DFT results

Zr3SiN (space group Cmcm), (100) surface, 5.1 Å film by MGGAC → calculated bandgap energy 0.00 eV
Al₃B₂P₄As (space group Cm), (010) surface plane, t_film = 7.1 Å by r2SCAN meta-GGA (remark: doubtful: the cell isn't fully relaxed) → calculated bandgap energy 1.20 eV
SbSeCl (space group C2/m), 2D sheet, 1L by mTASK → calculated bandgap energy 2.02 eV
intermetallic Ca₂LaCu (space group P4mm), (110) surface plane, t_film = 5.1 Å by HSE06 hybrid DFT → calculated bandgap energy 0.00 eV
cesium molybdenum telluride (CsMo₃Te₃), (101̄0)-cut slab, thickness ~9 Å, Na replacing the outermost Cs atoms by DFT-LDA → calculated bandgap energy 0.00 eV
FePdOTe (space group P4/nmm) by PBEsol+SOC → calculated bandgap energy 0.00 eV
SnZn₂GeAsSb₃ (space group P1) by HSE06 hybrid DFT → calculated bandgap energy 0.44 eV
titanium molybdenum nitride (TiMoN) (space group P4/nmm), (100) surface plane, t_film = 4.6 Å by r2SCAN meta-GGA → calculated bandgap energy 0.00 eV